## Ag3PSe4 (Pmn21)
HSE06 hybrid DFT results
calculated smallest direct gap: 1.31 eV
density ρ: 5.50 g/cm³
formation energy ΔE_cp relative to the most competing phases: -21 meV per atom

## HgTe4 (P3121)
r²SCAN+rVV10 results
average volume per atom: 32.7 Å3/atom

## NbSc4Na3O6N2 (R-3m)
r²SCAN+rVV10 results
difference in reflectivity between polarization directions at a wavelength of 633 nm: 23 points

## bismuth iron molybdate (C2/c)
r²SCAN+U results
calculated bandgap: 2.74 eV

## Al3NiDy3Ge2 (P-62m)
r2SCAN meta-GGA results
ρ_ph(300 K) along the best-conducting direction (r2SCAN): 39.70 μΩ·cm
r2SCAN electrical resistivity anisotropy ratio (max/min): 1.41
phonon-limited electrical resistivity at 77 K from the Ziman formula: 6.24 μΩ·cm
temperature coefficient of the phonon-limited resistivity at room temperature in r2SCAN: 0.370 % per K
Drude mean free time of electrons at room temperature from the r2SCAN functional: 10.9 fs
r2SCAN plasma frequency: 3.20 eV

## Ni5Ba6O15 (R32), temperature: 300
r²SCAN+U results
four-phonon contribution to the total scattering rate of heat-carrying phonons at room temperature (BTE, r2SCAN+U): 6.7 %
thermal-conductivity-weighted median phonon mean free path Λ_50 at room temperature (Boltzmann transport, r2SCAN with Hubbard U): 30.7 nm

## ordered Sn0.5Ge0.5SbTe (P3m1)
HSE06 hybrid DFT results
calculated smallest direct gap: 0.37 eV

## CoAlSi (Pnma)
r2SCAN meta-GGA results
shear modulus G: 88 GPa
E-modulus: 225 GPa